DFT results

Crystal  Symmetry  Functional  K0 [GPa]
Ca4PbTi3O12  P-1  r2SCAN meta-GGA  174